At the r2SCAN shifted to the HSE06 gap level, KBa2RhH8 in P-3m1, trigonal shows a long-wavelength index of refraction of 2.00, an electronic contribution to the dielectric constant of 4.00, a n at 589 nm of 2.09, an optical anisotropy Δn in the long-wavelength limit of 0.011, a birefringence at 589 nm of 0.023 and an Abbe number V_d of 15.
According to r2SCAN+rVV10 shifted to the HSE06 gap, Tl3Ca2US6 in C2/m, monoclinic has a long-wavelength index of refraction of 2.52, an electronic contribution to the dielectric constant of 6.33, a n at 589 nm of 2.70, an optical anisotropy Δn in the long-wavelength limit of 0.118, a birefringence at 589 nm of 0.142 and a lowest photon energy with direct absorption coefficient α_dir ≥ 1 μm⁻¹ of 2.83 eV.
According to r2SCAN shifted to the HSE06 gap, RbOsF8 in P4/nmm, tetragonal has a long-wavelength index of refraction of 1.70, an electronic contribution to the dielectric constant of 2.90, a n at 589 nm of 1.74, an optical anisotropy Δn in the long-wavelength limit of 0.040, a birefringence at 589 nm of 0.027 and an Abbe number V_d of 21.
According to r2SCAN+rVV10 shifted to the HSE06 gap, Na2CdTeS in P3m1, trigonal has a long-wavelength index of refraction of 2.34, an electronic contribution to the dielectric constant of 5.45, a n at 589 nm of 2.57, an optical anisotropy Δn in the long-wavelength limit of 0.047, a birefringence at 589 nm of 0.119 and a lowest photon energy with direct absorption coefficient α_dir ≥ 1 μm⁻¹ of 2.30 eV.
At the r2SCAN shifted to the HSE06 gap level, BaS3O9 in P2_1, monoclinic shows a long-wavelength index of refraction of 1.60, an electronic contribution to the dielectric constant of 2.57, a n at 589 nm of 1.62, an optical anisotropy Δn in the long-wavelength limit of 0.065, a birefringence at 589 nm of 0.070 and an Abbe number V_d of 53.
According to r2SCAN+rVV10 shifted to the HSE06 gap, Mg2GeSe4 in I-42m, tetragonal has a long-wavelength index of refraction of 2.28, an electronic contribution to the dielectric constant of 5.19, a n at 589 nm of 2.41, an optical anisotropy Δn in the long-wavelength limit of 0.063, a birefringence at 589 nm of 0.062 and an Abbe number V_d of 12.
At the r2SCAN shifted to the HSE06 gap level, NaInCr2O8·2H2O in C2/m, monoclinic shows a long-wavelength index of refraction of 1.94, an electronic contribution to the dielectric constant of 3.76, a n at 589 nm of 2.01, an optical anisotropy Δn in the long-wavelength limit of 0.103, a birefringence at 589 nm of 0.113 and an Abbe number V_d of 18.
At the r2SCAN+rVV10 shifted to the HSE06 gap level, C24H26N2O2Si2 in P-1 shows a long-wavelength index of refraction of 1.82, an electronic contribution to the dielectric constant of 3.30, a n at 589 nm of 1.93, an optical anisotropy Δn in the long-wavelength limit of 0.518, a birefringence at 589 nm of 0.737 and a lowest photon energy with direct absorption coefficient α_dir ≥ 1 μm⁻¹ of 3.36 eV.
At the r2SCAN+rVV10 shifted to the HSE06 gap level, C13H8ClF2NO in P-1, triclinic shows a long-wavelength index of refraction of 1.81, an electronic contribution to the dielectric constant of 3.29, a n at 589 nm of 1.87, an optical anisotropy Δn in the long-wavelength limit of 0.433, a birefringence at 589 nm of 0.498 and an Abbe number V_d of 19.
According to r2SCAN shifted to the HSE06 gap, Li5V2N5 in C2/m, monoclinic has a long-wavelength index of refraction of 2.62, an electronic contribution to the dielectric constant of 6.86, a n at 589 nm of 2.89, an optical anisotropy Δn in the long-wavelength limit of 0.385, a birefringence at 589 nm of 0.517 and a lowest photon energy with direct absorption coefficient α_dir ≥ 1 μm⁻¹ of 2.73 eV.
According to r2SCAN shifted to the HSE06 gap, Cs2RaNb2O7 in C2/m has a long-wavelength index of refraction of 2.04, an electronic contribution to the dielectric constant of 4.17, a n at 589 nm of 2.10, an optical anisotropy Δn in the long-wavelength limit of 0.113, a birefringence at 589 nm of 0.124 and an Abbe number V_d of 28.
At the r2SCAN+U shifted to the HSE06 gap level, Cs2LiCeBr6 in Fm-3m, cubic shows a long-wavelength index of refraction of 1.67, an electronic contribution to the dielectric constant of 2.78, a n at 589 nm of 1.69, an Abbe number V_d of 51, a lowest photon energy with direct absorption coefficient α_dir ≥ 1 μm⁻¹ of 6.10 eV and a computed offset of the absorption onset above the band gap of 1.30 eV.
According to r2SCAN+rVV10 shifted to the HSE06 gap, CsLiBr2 in P4/nmm has a long-wavelength index of refraction of 1.71, an electronic contribution to the dielectric constant of 2.91, a n at 589 nm of 1.73, an optical anisotropy Δn in the long-wavelength limit of 0.010, a birefringence at 589 nm of 0.011 and an Abbe number V_d of 39.
At the r2SCAN shifted to the HSE06 gap level, BaTe2O6 in Cmcm, orthorhombic shows a long-wavelength index of refraction of 2.01, an electronic contribution to the dielectric constant of 4.02, a n at 589 nm of 2.06, an optical anisotropy Δn in the long-wavelength limit of 0.098, a birefringence at 589 nm of 0.113 and an Abbe number V_d of 27.
At the r2SCAN+rVV10 shifted to the HSE06 gap level, BaSCl in Immm shows a long-wavelength index of refraction of 1.87, an electronic contribution to the dielectric constant of 3.49, a n at 589 nm of 1.91, an optical anisotropy Δn in the long-wavelength limit of 0.065, a birefringence at 589 nm of 0.068 and an Abbe number V_d of 29.
At the r2SCAN+rVV10 shifted to the HSE06 gap level, C6I2F4 in P21/c shows a long-wavelength index of refraction of 1.86, an electronic contribution to the dielectric constant of 3.48, a n at 589 nm of 1.92, an optical anisotropy Δn in the long-wavelength limit of 0.367, a birefringence at 589 nm of 0.413 and an Abbe number V_d of 21.
At the r2SCAN shifted to the HSE06 gap level, KOsF8 in P4/nmm, tetragonal shows a long-wavelength index of refraction of 1.72, an electronic contribution to the dielectric constant of 2.96, a n at 589 nm of 1.76, an optical anisotropy Δn in the long-wavelength limit of 0.041, a birefringence at 589 nm of 0.026 and an Abbe number V_d of 19.
According to r2SCAN+U+rVV10 shifted to the HSE06 gap, Rb2WCl6 in C2/m, monoclinic has a long-wavelength index of refraction of 1.91, an electronic contribution to the dielectric constant of 3.65, a n at 589 nm of 1.99, a lowest photon energy with direct absorption coefficient α_dir ≥ 1 μm⁻¹ of 1.56 eV, a computed offset of the absorption onset above the band gap of 0.22 eV and a lowest photon energy with direct absorption coefficient α_dir ≥ 10 μm⁻¹ of 2.95 eV.
At the r2SCAN+rVV10 shifted to the HSE06 gap level, Cs3BiSe3 in P2_13, cubic shows a long-wavelength index of refraction of 2.13, an electronic contribution to the dielectric constant of 4.56, a n at 589 nm of 2.30, an Abbe number V_d of 6.7, a lowest photon energy with direct absorption coefficient α_dir ≥ 1 μm⁻¹ of 2.84 eV and a computed offset of the absorption onset above the band gap of 0.00 eV.
According to r2SCAN+rVV10 shifted to the HSE06 gap, LiGaSnSe4 in I-4 has a long-wavelength index of refraction of 2.51, an electronic contribution to the dielectric constant of 6.32, a n at 589 nm of 2.74, an optical anisotropy Δn in the long-wavelength limit of 0.022, a birefringence at 589 nm of 0.051 and a lowest photon energy with direct absorption coefficient α_dir ≥ 1 μm⁻¹ of 2.65 eV.
According to r2SCAN+U shifted to the HSE06 gap, K2Fe(AsO4)2 in P-3, trigonal has a long-wavelength index of refraction of 2.01, an electronic contribution to the dielectric constant of 4.05, a n at 589 nm of 2.57, an optical anisotropy Δn in the long-wavelength limit of 0.357, a birefringence at 589 nm of 1.442 and a lowest photon energy with direct absorption coefficient α_dir ≥ 1 μm⁻¹ of 1.67 eV.
According to r2SCAN shifted to the HSE06 gap, IrAsP in P2_1/c, monoclinic has a long-wavelength index of refraction of 3.93, an electronic contribution to the dielectric constant of 15.5, a n at 589 nm of 4.69, an optical anisotropy Δn in the long-wavelength limit of 0.079, a birefringence at 589 nm of 0.587 and a lowest photon energy with direct absorption coefficient α_dir ≥ 1 μm⁻¹ of 1.76 eV.
According to r2SCAN+rVV10 shifted to the HSE06 gap, Cs2PtBr4 in P4/mmm, tetragonal has a long-wavelength index of refraction of 1.77, an electronic contribution to the dielectric constant of 3.15, a n at 589 nm of 1.82, an optical anisotropy Δn in the long-wavelength limit of 0.169, a birefringence at 589 nm of 0.194 and an Abbe number V_d of 26.
At the r2SCAN shifted to the HSE06 gap level, Rb4Cd3F10 in I4/mmm, tetragonal shows a long-wavelength index of refraction of 1.48, an electronic contribution to the dielectric constant of 2.20, a n at 589 nm of 1.49, an optical anisotropy Δn in the long-wavelength limit of 0.002, a birefringence at 589 nm of 0.002 and an Abbe number V_d of 78.